{"formula": "AgSnO5As", "sg": "C2/c", "case": "at 300 K", "xc": "DFT (r2SCAN)", "lattice thermal conductivity (a) [W/(m K)]": 2.1, "lattice thermal conductivity (b) [W/(m K)]": 1.7, "lattice thermal conductivity (c) [W/(m K)]": 2.1}
{"formula": "SnMg2GeP4", "sg": "I-4", "case": "at 600 K", "xc": "DFT (r2SCAN)", "lattice thermal conductivity (a) [W/(m K)]": 8.0, "lattice thermal conductivity (b) [W/(m K)]": 8.0, "lattice thermal conductivity (c) [W/(m K)]": 8.8}
{"formula": "tritin tetroxide", "sg": "Pbam", "case": "at 300 K", "xc": "DFT (r2SCAN)", "lattice thermal conductivity [W/(m K)]": 6.3, "isotopically pure lattice thermal conductivity [W/(m K)]": 6.4, "lattice thermal conductivity in 100 nm grains [W/(m K)]": 4.4, "lattice thermal diffusivity [mm²/s]": 3.1, "isochoric heat capacity [MJ/(m³ K)]": 2.06, "heat capacity weighted anharmonic linewidth percent of frequency": 2.2}
{"formula": "WZnN2", "sg": "P6_3mc", "case": "at 300 K", "xc": "DFT (r2SCAN)", "lattice thermal conductivity (a) [W/(m K)]": 32, "lattice thermal conductivity (b) [W/(m K)]": 32, "lattice thermal conductivity (c) [W/(m K)]": 12}
{"formula": "niobium dioxide", "sg": "I4_1/a", "case": "at 300 K", "xc": "DFT (r2SCAN)", "lattice thermal conductivity [W/(m K)]": 8.6, "isotopically pure lattice thermal conductivity [W/(m K)]": 8.6, "lattice thermal conductivity in 100 nm grains [W/(m K)]": 5.8, "lattice thermal diffusivity [mm²/s]": 3.2, "isochoric heat capacity [MJ/(m³ K)]": 2.70, "heat capacity weighted anharmonic linewidth percent of frequency": 1.8}
{"formula": "NiCa2Te4O10Cl2", "sg": "P-1", "case": "at 300 K", "xc": "r2SCAN+U", "lattice thermal conductivity (a) [W/(m K)]": 1.7, "lattice thermal conductivity (b) [W/(m K)]": 1.4, "lattice thermal conductivity (c) [W/(m K)]": 1.6}
{"formula": "calcium indate", "sg": "Pnma", "case": "at 300 K", "xc": "DFT (r2SCAN)", "lattice thermal conductivity [W/(m K)]": 3.4, "isotopically pure lattice thermal conductivity [W/(m K)]": 3.4, "lattice thermal conductivity in 100 nm grains [W/(m K)]": 2.7, "lattice thermal diffusivity [mm²/s]": 1.3, "isochoric heat capacity [MJ/(m³ K)]": 2.69, "heat capacity weighted anharmonic linewidth percent of frequency": 3.4}
{"formula": "CdZn4S5", "sg": "P3m1", "case": "at 300 K", "xc": "DFT (r2SCAN)", "lattice thermal conductivity (a) [W/(m K)]": 13, "lattice thermal conductivity (b) [W/(m K)]": 13, "lattice thermal conductivity (c) [W/(m K)]": 7.2}
{"formula": "lithium hexatitanate", "sg": "C2/m", "case": "at 300 K", "xc": "DFT (r2SCAN)", "lattice thermal conductivity [W/(m K)]": 5.0, "isotopically pure lattice thermal conductivity [W/(m K)]": 5.0, "lattice thermal conductivity in 100 nm grains [W/(m K)]": 3.8, "lattice thermal diffusivity [mm²/s]": 2.0, "isochoric heat capacity [MJ/(m³ K)]": 2.46, "heat capacity weighted anharmonic linewidth percent of frequency": 3.5}
{"formula": "PrK2Cl5", "sg": "Pnma", "case": "at 300 K", "xc": "r2SCAN+rVV10", "lattice thermal conductivity (a) [W/(m K)]": 0.71, "lattice thermal conductivity (b) [W/(m K)]": 0.99, "lattice thermal conductivity (c) [W/(m K)]": 0.72}
{"formula": "Sc2MgTe4", "sg": "Fd-3m", "case": "at 300 K", "xc": "r2SCAN+rVV10", "lattice thermal conductivity [W/(m K)]": 3.9, "isotopically pure lattice thermal conductivity [W/(m K)]": 3.9, "lattice thermal conductivity in 100 nm grains [W/(m K)]": 2.1, "lattice thermal diffusivity [mm²/s]": 3.1, "isochoric heat capacity [MJ/(m³ K)]": 1.26, "heat capacity weighted anharmonic linewidth percent of frequency": 1.4}
{"formula": "CrScS3", "sg": "R-3", "case": "at 300 K", "xc": "DFT (r2SCAN)", "lattice thermal conductivity (a) [W/(m K)]": 8.8, "lattice thermal conductivity (b) [W/(m K)]": 8.8, "lattice thermal conductivity (c) [W/(m K)]": 11}
{"formula": "AgLa2S4", "sg": "P2_1/c", "case": "at 300 K", "xc": "DFT (r2SCAN)", "lattice thermal conductivity [W/(m K)]": 0.63, "isotopically pure lattice thermal conductivity [W/(m K)]": 0.63, "lattice thermal conductivity in 100 nm grains [W/(m K)]": 0.58, "lattice thermal diffusivity [mm²/s]": 0.38, "isochoric heat capacity [MJ/(m³ K)]": 1.66, "heat capacity weighted anharmonic linewidth percent of frequency": 5.0}
{"formula": "SnCd2SiAs4", "sg": "I-42m", "case": "at 300 K", "xc": "r2SCAN+rVV10", "lattice thermal conductivity (a) [W/(m K)]": 6.4, "lattice thermal conductivity (b) [W/(m K)]": 6.4, "lattice thermal conductivity (c) [W/(m K)]": 4.3}
{"formula": "MnCo3La4O12", "sg": "P-1", "case": "at 600 K", "xc": "r2SCAN+U", "lattice thermal conductivity (a) [W/(m K)]": 2.5, "lattice thermal conductivity (b) [W/(m K)]": 2.3, "lattice thermal conductivity (c) [W/(m K)]": 2.0}
{"formula": "orthorhombic germanium(IV) sulfide", "sg": "Fdd2", "case": "at 300 K", "xc": "r2SCAN+rVV10", "lattice thermal conductivity (a) [W/(m K)]": 1.4, "lattice thermal conductivity (b) [W/(m K)]": 1.0, "lattice thermal conductivity (c) [W/(m K)]": 0.56}